Computed values

Compound; Space group; Case; Functional; Remark; Ionization potential [eV]; lab value
tetragonal Ge1 S2; P4₂/nmc, No. 137; nanosheet, 1 ML; PBE+D3(BJ); -; 5.62; -
rock-salt CsBr(001) surface; Fm3̄m, No. 225; film 7.2 angstroms in thickness; DFT-r2SCAN; -; 5.91; CsBr (Pm-3m): ionisation energy 7.29 eV (photoelectric threshold)
In2 S1 Te1; -; nanosheet; DFT-PBE; doubtful; 5.67; -
trigonal Al1 Ga2 P2 Sb1(112̄0) surface; P3m1, No. 156; film 8.1 angstroms in thickness; DFT-HSE06; -; 5.47; -
trigonal As1 Cd2 Cl1(112̄0) surface; P3m1, No. 156; film 6.6 angstroms in thickness; DFT-PBEsol; -; 5.31; -
tetragonal GeO₂(100) surface; -; film 6.6 angstroms in thickness; PBE+D3; -; 8.46; -
orthorhombic O5 Ti1 W1(100) surface; Pmn2₁, No. 31; film 5.7 angstroms in thickness; DFT-r2SCAN; -; 7.42; -
ferroelectric LiNbO₃(112̄0) surface; -; film 5.1 angstroms in thickness; HSE06@PBE; -; 7.47; -
tetragonal Cl2 Li1 Na1(110) surface; P4/mmm, No. 123; film 8.1 angstroms in thickness; DFT-HSE06; -; 7.71; -
zinc-blende GaAs(110) surface; -; film 4.0 angstroms in thickness; HSE06@PBE; -; 5.59; ionisation energy 5.4 eV (single crystal, (110) face, cleaved surface, photoelectric yield spectra)
rhombohedral Sb2 Se1 Te2; R3m, No. 160; nanosheet, 1 ML; PBE+D3(BJ); doubtful; 5.40; -
Cl1 Ga1 Te1; -; Sn replacing Ga (Sn_{Ga}) in a sheet, 1/12 substitution; DFT-r2SCAN; -; 5.72; -